Calculated properties

[DFT (r2SCAN)] Y2MgCu2 (P4/mbm): net moment = 0.00 μB per atom
[r²SCAN+rVV10] rhombohedral BiMg2I (R-3m): net moment = 0.00 μB per atom
[r²SCAN+rVV10] YBrF (P4/nmm) (remark: the magnetic order is undecided): net moment = 0.00 μB per atom
[DFT (r2SCAN)] ScFeIr6 (P4/mmm): net moment = 0.00 μB per atom
[r²SCAN+rVV10] hexagonal NeHfCl3 (P6_3/mmc): net moment = 0.00 μB per atom
[DFT (PBE)] L12 Ag3Mg: net moment = 0.00 μB per atom
[r²SCAN+rVV10] CsAgH2 (R-3m): net moment = 0.00 μB per atom
[r²SCAN+rVV10] triclinic TlK2As5S9 (P1): net moment = 0.00 μB per atom
[DFT (r2SCAN)] tetragonal NiNb4P (P4/nbm): net moment = 0.00 μB per atom
[DFT (r2SCAN)] Zr2PTe2 (R-3m): net moment = 0.00 μB per atom
[optB86b-vdW] rocksalt thallous chloride (Fm-3m): net moment = 0.00 μB per atom
[r²SCAN+rVV10] tetragonal BiMgSb2 (P4/mmm): net moment = 0.00 μB per atom
[HSE06+D3] orthorhombic CaSrSe2S2 (F222): net moment = 0.00 μB per atom
[r²SCAN+D4] monoclinic hafnium nitride iodide (P2_1/m): net moment = 0.00 μB per atom
[DFT (PBE)] Na7Cd (Fm-3m): net moment = 0.00 μB per atom
[rev-vdW-DF2] trigonal zirconium silicon telluride (P-3m1): net moment = 0.00 μB per atom
[DFT (r2SCAN)] Li3H2F (P-3m1): net moment = 0.00 μB per atom
[DFT (r2SCAN)] SrMgZn4P4 (P-3m1): net moment = 0.00 μB per atom
[DFT (r2SCAN)] hexagonal Tl2Ge4O9 (P6_3/m): net moment = 0.00 μB per atom
[rev-vdW-DF2] TiHO (Pmmn): net moment = 0.00 μB per atom
[hybrid DFT (HSE06)] hexagonal AcRbO2 (P6_3/mmc): net moment = 0.00 μB per atom
[DFT (PBEsol)] tetragonal Al5Pt4Si3 (P-42m): net moment = 0.00 μB per atom
[DFT (PBE)] rhombohedral Ti3Be2N4 (R-3m): net moment = 0.00 μB per atom
[r²SCAN+rVV10] orthorhombic Na2GeTe3 (Cmc2_1): net moment = 0.00 μB per atom